ZrSbSe4 (space group C2/m) was studied in r2SCAN+rVV10, where its C_abs/V of a small sphere in water (400–700 nm) equals 9.9 μm²/μm³ and its C_abs/V of a small sphere in water (700–1350 nm) equals 5.0 μm²/μm³.

Within r²SCAN, Rb3InSi5O12(OH)2 (space group Cc) is found to have a bandgap (r2SCAN, SOC not included) of 4.96 eV.

C13H14ClN (space group P21) was studied in r2SCAN+rVV10, where its energy above the hull (EAH) equals 162 meV atom⁻¹, its crystal binding energy relative to isolated atoms equals 4.89 eV per atom and its ρ equals 1.28 g/cm³.

Within r2SCAN+rVV10, C10H12O8 (space group P-1) is found to have a mh* at 5° from [011] of 5.4 m0, a hole effective mass at 22° from the a* axis of 12 m0 and a mh* at 17° from [11−1] of 29 m0.

AuPtPd2Ba6 (space group R3) was studied in r²SCAN, where its distance between the nearest barium and platinum atoms equals 3.14 Å, its distance between the nearest barium and palladium atoms equals 3.20 Å and its distance between the nearest barium and gold atoms equals 3.31 Å.

Within r²SCAN, SrNiCu2Ga4 (space group R-3m) is found to have a formation energy from the elements of -0.30 eV per atom.

Within r2SCAN shifted to the HSE06 gap, YTa3O9 (space group P1) is found to have a direct-transition absorption onset at α = 1 × 10⁴ cm⁻¹ of 4.77 eV, a calculated offset of the absorption onset above the band gap of 0.24 eV, a direct-transition absorption onset at α = 10 × 10⁴ cm⁻¹ of 5.08 eV, a coefficient of direct absorption for 589 nm light of 0.00 per μm and a η_max of an ideal 0.5 μm thick solar cell (direct transitions only) of 0.0 %.

Within r²SCAN, Ga2Ag4Ca (space group R-3m) is found to have a V/N of 19.7 Å^3/atom.

Nb4Al2C (space group Fd-3m) was studied in r²SCAN, where its interband ε2 at 0.5 eV equals 67, its interband ε2 at 0.75 eV equals 67, its interband ε2 at 1 eV equals 44, its interband ε2 at 1.25 eV equals 39, its interband ε2 at 1.5 eV equals 34 and its interband ε2 at 2 eV equals 22.

C15H13NO5S (space group P-1) was studied in HSE06, where its calculated minimum direct band gap equals 2.47 eV and its calculated band-gap energy (incl. SOC) equals 2.35 eV.

Within r2SCAN+rVV10, PuSr2KCl8 (space group P2/m) is found to have a net magnetization of 0.42 Bohr magnetons per atom.

GaV2C (space group R3m) was studied in r²SCAN, where its V 3d projected DOS at the Fermi level (states/eV per V atom) equals 1.02, its Ga 4s projected DOS at the Fermi level (states/eV per Ga atom) equals 0.006, its Ga 4p projected DOS at the Fermi level (states/eV per Ga atom) equals 0.10 and its C 2p projected DOS at the Fermi level (states/eV per C atom) equals 0.038.

CaCu5-type GdFe5 (space group P6/mmm) was studied in r²SCAN, where its optical reflectivity R at 450 nm equals 52 %, its optical reflectivity R at 550 nm equals 53 %, its optical reflectivity R at 633 nm equals 54 % and its optical reflectivity R at 650 nm equals 55 %.

VRb3F6 (space group C2/m) was studied in r2SCAN+U, where its energy above the hull (EAH) equals 0.0 meV atom⁻¹ and its ρ equals 3.78 g/cm³.

Within r²SCAN, GaZn3La2Ge4 (space group P-4m2) is found to have a spectral extent of optical hyperbolicity of 0.16 eV and an avg. Im ε_inter for λ from 800 to 2500 nm of 34.

strontium nitride (space group Ia-3) was studied in r²SCAN, where its calculated minimum direct band gap equals 0.71 eV.